formula  space group  case  method  remark  result
theta-aluminum(III) oxide  -  (Hf<sub>Al</sub> + H<sub>i</sub>) complex, charge -1, Cs symmetry, local vibrational mode: the 2nd highest of 3  r²SCAN  -  change in harmonic wavenumber upon deuteration at the defect's H site -408.5 cm⁻¹; harmonic isotopic frequency ratio ω_H/ω<sub>D</sub> (D substituted for the H atom of the defect) 1.378
rhombohedral lanthanum aluminium oxide  -  (Mg<sub>Al</sub> + N<sub>O</sub>) complex, charge +2, C1 symmetry, local vibrational mode: the highest of 2 found about its light atoms  r²SCAN  its lab check passed, but had no case like this  ν<sub>harm</sub>(¹⁵N) − ν<sub>harm</sub>(¹⁴N) for isotopic substitution of the defect N -9.9 cm⁻¹
wurtzite GaN  P63mc  B on Ga's site next to S on N's site, charge +1, Cs symmetry, local vibrational mode: the 2nd highest of 8  r²SCAN  -  harmonic vibrational frequency shift on substituting ¹⁰B for the defect's ¹¹B 21.6 cm⁻¹
bixbyite In2O3  Ia-3  Ti on In's site next to interstitial O, charge -1, C1 symmetry, local vibrational mode: the 4th highest of 4, mostly of atoms other than the defect's O  r²SCAN  its lab check passed, but had no case like this; may lie within the host's longitudinal optical band  harmonic wavenumber shift Δν on substituting ¹⁸O for ¹⁶O at the defect's oxygen site -4.2 cm⁻¹; harmonic ¹⁶O → ¹⁸O isotope shift for an O atom 2.48 Å from the defect O atom -12.2 cm⁻¹
zincblende gallium monoarsenide  F-43m  (O<sub>As</sub> + H<sub>i</sub>) complex, charge 0, C3v symmetry, local vibrational mode: the 2nd highest of 4, shared by the defect's O and H, 2-fold degenerate  r²SCAN  the cell may be too small  harmonic wavenumber shift Δν on substituting ¹⁸O for ¹⁶O at the defect's oxygen site -4.3 cm⁻¹
cubic yttrium sesquioxide  Ia-3  (V<sub>Y</sub> + H<sub>i</sub>) complex, charge -2, C1 symmetry, local vibrational mode: the 2nd highest of 3 found about its light atoms, a bend or wag of H across its bond to O  r²SCAN  -  harmonic isotopic shift on replacing ¹⁶O with ¹⁸O at a site 0.97 Å from the defect's H -1.5 cm⁻¹
2H-MoS2  P63/mmc  C on S's site next to Cl on S's site, 2H polytype, at the measured lattice, charge 0, C3v symmetry, local vibrational mode: the highest of 2, 2-fold degenerate  r²SCAN  -  ¹²C→¹³C isotope shift of the harmonic frequency for the defect's C atom -22.4 cm⁻¹
wurtzite zinc monoxide  P6<sub>3</sub>mc  (Cu<sub>Zn</sub> + Si<sub>Zn</sub>) complex, charge +2, C1 symmetry, local vibrational mode: the 4th highest of 4, mostly of atoms other than the defect's Si  r²SCAN  its lab check passed, but had no case like this  ²⁸Si→³⁰Si isotope shift of the harmonic frequency for the defect's Si atom -0.8 cm⁻¹
alpha-SnO  P4/nmm  N on O's site next to a vacancy of O, charge +1, C1 symmetry, local vibrational mode: the only one  r²SCAN  its lab check passed, but had no case like this  ν<sub>harm</sub>(¹⁵N) − ν<sub>harm</sub>(¹⁴N) for isotopic substitution of the defect N -13.8 cm⁻¹
2H-tungsten(IV) selenide  P6<sub>3</sub>/mmc  (Cl<sub>Se</sub> + O<sub>Se</sub>) complex, 2H polytype, at the measured lattice, charge 0, Cs symmetry, local vibrational mode: the 4th highest of 4, in a phonon gap  r²SCAN  its lab check passed, but had no case like this  harmonic LVM isotope shift, ³⁷Cl substituted for ³⁵Cl at the defect's Cl -1.3 cm⁻¹
ordered Hf<sub>0.5</sub>Zr<sub>0.5</sub>O<sub>2</sub>  Pc  (Al<sub>Zr</sub> + C<sub>O</sub>) complex, polar orthorhombic phase, Hf and Zr in alternate (001) planes, charge +3, at a 3-fold site of O, C1 symmetry, local vibrational mode: the 3rd highest of 3  r²SCAN  its lab check passed, but had no case like this; may lie within the host's longitudinal optical band  ¹²C→¹³C isotope shift of the harmonic frequency for the defect's C atom -5.5 cm⁻¹
monoclinic zirconium(IV) oxide  P2<sub>1</sub>/c  (C<sub>O</sub> + Sr<sub>Zr</sub>) complex, charge +2, at a 3-fold site of O, C1 symmetry, local vibrational mode: the 3rd highest of 3  r²SCAN  its lab check passed, but had no case like this; the structure may be metastable in r2SCAN  ¹²C→¹³C isotope shift of the harmonic frequency for the defect's C atom -3.8 cm⁻¹
3C-carborundum  F-43m  (H<sub>i</sub> + H<sub>i</sub>) complex, 3C polytype, charge 0, Cs symmetry, local vibrational mode: the highest of 5, mainly a stretch of C-H  r²SCAN  rough, as the stretch pulls hard on its neighbours  deuterium isotope shift of the vibrational frequency in the harmonic approximation (both defect H atoms replaced by D) -890.0 cm⁻¹; ratio of harmonic wavenumbers before and after replacing both H atoms in the defect with deuterium 1.376; change in harmonic vibrational frequency when carbon-13 replaces one carbon-12 atom 1.08 Å from the defect's hydrogen -6.6 cm⁻¹
diamond-cubic Ge  Fd-3m  Si on Ge's site next to interstitial O, at the measured lattice, charge 0, Cs symmetry, local vibrational mode: the 2nd highest of 4  r²SCAN  -  ²⁸Si→³⁰Si isotope shift of the harmonic frequency for the defect's Si atom -8.2 cm⁻¹; harmonic wavenumber shift Δν on substituting ¹⁸O for ¹⁶O at the defect's oxygen site -8.4 cm⁻¹
zinc-blende SiGe  F-43m  B on Si's site next to Sb on Si's site, an ordered alloy, charge 0, Cs symmetry, local vibrational mode: the highest of 3  r²SCAN  -  harmonic vibrational frequency shift on substituting ¹⁰B for the defect's ¹¹B 25.3 cm⁻¹
cubic indium monophosphide  F-43m  (Mg<sub>In</sub> + Si<sub>In</sub>) complex, charge 0, Cs symmetry, local vibrational mode: the 2nd highest of 12 found about its light atoms  r²SCAN  further local modes may be missing  ²⁸Si→³⁰Si isotope shift of the harmonic frequency for the defect's Si atom -7.9 cm⁻¹